{"compound": "ordered Cd₀.₂Zn₀.₈Te", "space_group": "P3m1, No. 156", "method": "bond-order (force field)", "shear modulus (Hill average) [GPa]": 19.64, "Young's modulus (Hill average) [GPa]": 52.17, "elastic constant C11 [GPa]": 71.95, "elastic constant C12 [GPa]": 38.93, "elastic constant C13 [GPa]": 35.67, "elastic constant C33 [GPa]": 92.68}
{"compound": "SnIn₂AgSr", "space_group": "I4mm, No. 107", "method": "PBEsol", "density of states within about 0.2 eV of the Fermi level [states/eV per atom]": 0.236, "shear modulus (Hill average) [GPa]": 20.97, "Young's modulus (Hill average) [GPa]": 55.35, "elastic constant C11 [GPa]": 65.48, "elastic constant C12 [GPa]": 47.95, "elastic constant C13 [GPa]": 33.76}
{"compound": "L12 Ru₃Nb", "system": "uniaxial ε_[001] = +2%, ε_⊥ = 0", "method": "PBEsol", "lowest optical phonon at the zone centre (negative if imaginary) [cm⁻¹]": 133.1}
{"compound": "AgNiTi₄", "space_group": "P4/mmm, No. 123", "method": "r²SCAN", "density of states within about 0.4 eV of the Fermi level [states/eV per atom]": 0.708, "highest zone-centre vibration of the computed cell [cm⁻¹]": 315.7}
{"compound": "Sc3Pt2Al", "space_group": "Immm", "system": "-3% biaxial strain in the (001) plane", "method": "PBEsol", "volume [Å³ per atom]": 18}
{"compound": "CsRbSn2O3", "space_group": "R-3m", "system": "at 6 GPa", "method": "DD-r2SCANH", "computed smallest direct gap [eV]": 1.785}
{"compound": "NaAlTe2", "space_group": "I4/mcm", "method": "vdW-DF-C09", "formation energy [eV per atom]": -0.7}
{"compound": "AuCu₄Lu", "space_group": "F4̄3m, No. 216", "method": "r2SCAN+rVV10", "density of states within about 0.2 eV of the Fermi level [states/eV per atom]": 0.541}
{"compound": "wurtzite cadmium oxide", "method": "PBE0", "computed smallest direct gap [eV]": 1.764, "expt.": "CdO (rock salt, Fm-3m): smallest direct gap 2.3 eV"}
{"compound": "BiNaSe₂", "space_group": "R3m, No. 160", "method": "PBEsol", "volume [Å³ per atom]": 27}
{"compound": "Heusler MnCo₂Sb", "method": "r2SCAN+rVV10", "density of states within about 0.2 eV of the Fermi level [states/eV per atom]": 0.193, "mean Fermi velocity [10⁵ m/s]": 8.288, "spin polarisation near the Fermi level [%]": 99.90, "largest spin moment on one atom [μB]": 3.652}
{"compound": "ordered TiTaSi₀.₂₅Ge₀.₇₅", "space_group": "Amm2, No. 38", "system": "+2.4% isotropic strain within the (100) plane", "method": "r2SCAN-L", "volume [Å³ per atom]": 18}
{"compound": "zinc telluride", "system": "under +4.5% shear between [001] and [110]", "method": "PET-OMat-S+D3(BJ) (machine-learned potential)", "energy relative to the unstrained cell [meV/atom]": 5.055, "shear stress [GPa]": 1.328}
{"compound": "AlPt₅Si", "space_group": "P4/mmm, No. 123", "method": "r²SCAN", "formation energy [eV per atom]": -0.7}
{"compound": "Bi₂AgRuO₆", "space_group": "R3, No. 146", "method": "AM05", "magnetic moment [μB per atom]": 0.0}
{"compound": "BiBa₄AsO₈", "space_group": "Cmmm, No. 65", "system": "uniaxial ε_[100] = +1.5%, ε_⊥ = 0", "method": "r2SCAN+D3(BJ)+SOC", "computed smallest direct gap [eV]": 2.087}